* pristine W(110), reaction MoOCl4 → MoOCl3* + Cl* at a full inhibitor layer of aniline (bound by aniline → C6H6N* + ½ H2; 2.0 per nm²), A = 1.48 nm² per cell: r2SCAN+rVV10 Mo–Cl distance between the reacting atoms in the transition state 2.90 Å, Mo–W distance between the reacting atoms in the transition state 2.70 Å, Cl–W distance between the reacting atoms in the transition state 2.52 Å
* pristine Mo(110), reaction MoOCl4 → MoOCl3* + Cl* at a full inhibitor layer of aniline (bound by aniline → C6H6N* + ½ H2; 2.6 per nm²), less one molecule per cell,, A = 1.54 nm² per cell: r2SCAN+rVV10 shorter of the two reacting Mo-Cl distances at the TS 2.77 Å, longer of the two Mo-Cl distances involved in the reaction at the transition state 2.88 Å, distance between the two reacting molybdenum atoms at the transition state 2.70 Å
* bare (100) face of TiN, reaction MoO2Cl2 → MoO2Cl* + Cl* at a full inhibitor layer of butylphosphonic acid (bound by BuPO3H2 → PC4H10O3* + ½ H2; 5.6 per nm²), less one molecule per cell,, A = 1.78 nm² per cell: r2SCAN+rVV10 Mo–Cl distance between the reacting atoms in the transition state 3.36 Å, Cl–Ti distance between the reacting atoms in the transition state 2.48 Å